DFT results

Crystal	System	Theory	Remark	Energy relative to the main interface site (in place of Ge, in the interior of Ge) [eV]	Energy relative to the main interface site (in place of Ge, in the third atomic layer of Ge) [eV]	Energy relative to the main interface site (in place of Ge, in the first atomic layer of Ge) [eV]	Energy relative to the main interface site (in place of Ge, in the interior of Y3Ge5) [eV]
Y₃Ge₅(0001)/Ge(111) interface with P substituted for Ge	1.2×10¹⁴ atoms/cm²	DFT-HSE06	an idealized interface; the same calculation in r2SCAN failed its lab check	0.60	0.42	0.00	-0.48